Calculated properties

1. HfPd14Al (P4/mmm), neutral C interstitial (C_{i}), 32-atom cell: r2SCAN+SOC density of states N(E) averaged over approximately EF ± 0.4 eV 0.774 states/eV per atom
2. ordered Mg2.5Zn0.5Ag2 (P4/mmm): r2SCAN density of states N(E) averaged over approximately EF ± 0.2 eV 0.239 states/eV per atom
3. MgBeSe2 (I-42d): PBEsol volume per atom 21 Å³/atom
4. (100)-oriented MnAuAg surface (I4mm), 5.0 Å film: r2SCAN density of states N(E) averaged over approximately EF ± 0.2 eV 0.494 states/eV per atom, near-EF spin polarization -29.65 %, max. atomic spin moment ms 4.348 μ_B
5. (010)-oriented BaPdIn surface (C2/m), 9.5 Å film: r2SCAN vacuum work function 3.1 eV
6. Sc3Pd2Zn3 (P-62m), (10-10) surface, 6.0 Å film: PBEsol vacuum work function 3.6 eV
7. ordered Ga0.2Al0.8N (Immm): HSE06 calculated bandgap 4.6 eV
8. (100)-oriented CsCuSe surface (Cmcm), 8.2 Å film: HSE06 calculated bandgap 1.3 eV